{"formula": "Sn3InAg4Ba2", "sg": "P-4m2", "xc": "PBEsol", "formation energy [eV per atom]": -0.42}
{"formula": "CrMo2Si6", "sg": "C222", "xc": "PBEsol", "formation energy [eV per atom]": -0.52}
{"formula": "RbBrF2", "sg": "R-3m", "xc": "PBEsol", "formation energy [eV per atom]": -1.82}
{"formula": "InSbSe2", "sg": "C2/m", "xc": "PBEsol", "formation energy [eV per atom]": -0.31}
{"formula": "SnGeSi6", "sg": "C2", "case": "ordered, space group C2", "xc": "rev-vdW-DF2", "remark": "doubtful: it includes the strain energy of another functional's geometry", "formation energy [eV per atom]": 0.07}
{"formula": "Hg2SeTe", "sg": "I2_12_12_1", "xc": "SevenNet-l3i5+D3(BJ) (machine-learned potential)", "formation energy [eV per atom]": -0.13}
{"formula": "BeAg2PbSe4", "sg": "I-4", "xc": "PBEsol", "formation energy [eV per atom]": -0.25}
{"formula": "Ti2TaPb3O9", "sg": "P-3m1", "xc": "LDA", "remark": "doubtful: it includes the strain energy of another functional's geometry", "formation energy [eV per atom]": -2.77}
{"formula": "Sn4S6SeTe", "sg": "R3m", "xc": "LDA", "remark": "doubtful: it includes the strain energy of another functional's geometry", "formation energy [eV per atom]": -0.42}
{"formula": "PdCu4Sn", "sg": "F-43m", "xc": "LDA", "remark": "doubtful: it includes the strain energy of another functional's geometry", "formation energy [eV per atom]": -0.06}
{"formula": "MnCo2Ga3", "sg": "P4/mmm", "xc": "HSE06", "remark": "doubtful", "formation energy [eV per atom]": -0.14}
{"formula": "YIn3Sc2P6", "sg": "P3m1", "xc": "LDA", "formation energy [eV per atom]": -0.75}
{"formula": "Cu4P3S4", "sg": "P-1", "xc": "PBEsol", "formation energy [eV per atom]": -0.23}
{"formula": "In2SnGeGa2S6", "sg": "Amm2", "xc": "r2SCAN", "formation energy [eV per atom]": -0.40}
{"formula": "GaAu6Pd", "sg": "I4/mmm", "xc": "PBEsol", "formation energy [eV per atom]": -0.13}
{"formula": "Sr2Pb2Mg2P2BiSb", "sg": "Cm", "xc": "PBEsol", "formation energy [eV per atom]": -0.56}
{"formula": "SnAuSc", "sg": "P6_3/mmc", "xc": "PBEsol", "formation energy [eV per atom]": -0.65}
{"formula": "CdK2GeTe4", "sg": "I-42m", "xc": "PBEsol", "formation energy [eV per atom]": -0.57}
{"formula": "HfFr2H6", "sg": "P-3m1", "xc": "r2SCAN", "formation energy [eV per atom]": -0.17}
{"formula": "K2RbAsF6", "sg": "Fm-3m", "xc": "HSE06", "formation energy [eV per atom]": -2.49}
{"formula": "Co2MgGe", "sg": "P4/mmm", "xc": "mBEEF", "formation energy [eV per atom]": -0.15}
{"formula": "TaMnSr2O6", "sg": "Fm-3m", "xc": "WC", "remark": "doubtful: it includes the strain energy of another functional's geometry", "formation energy [eV per atom]": -2.91}
{"formula": "TiFe2Si3", "sg": "Cmmm", "xc": "RPA@PBEsol", "remark": "doubtful: it includes the strain energy of another functional's geometry", "formation energy [eV per atom]": -0.18}
{"formula": "GaNi6Ti", "sg": "P4/mmm", "xc": "MACE-MPA-0 (machine-learned potential)", "formation energy [eV per atom]": -0.40}
{"formula": "CdNiLa", "sg": "P-62m", "xc": "MACE-MPA-0 (machine-learned potential)", "formation energy [eV per atom]": -0.34}
{"formula": "PdK2Se2", "sg": "Cmc2_1", "xc": "LDA", "remark": "doubtful: it includes the strain energy of another functional's geometry", "formation energy [eV per atom]": -0.89}
{"formula": "Ta3Ni4", "sg": "I4/mmm", "xc": "BEEF-vdW", "formation energy [eV per atom]": -0.28}
{"formula": "SnO2", "sg": "Pbca", "xc": "PBEsol", "formation energy [eV per atom]": -1.72, "experiment": "SnO2 (rutile, P42/mnm): formation enthalpy = -2.006 eV/atom"}
{"formula": "CuLaBaS3", "sg": "Cmcm", "xc": "MACE-MPA-0 (machine-learned potential)", "formation energy [eV per atom]": -1.73}
{"formula": "SnSi5CGe5", "sg": "P3m1", "xc": "PBEsol", "formation energy [eV per atom]": 0.25}
{"formula": "Zr5SSe5Te4", "sg": "P3m1", "xc": "HSE06+D3(BJ)", "remark": "doubtful: it includes the strain energy of another functional's geometry", "formation energy [eV per atom]": -1.35}
{"formula": "Bi4Cd2CaBa", "sg": "Imma", "xc": "LDA", "remark": "doubtful: it includes the strain energy of another functional's geometry", "formation energy [eV per atom]": -0.52}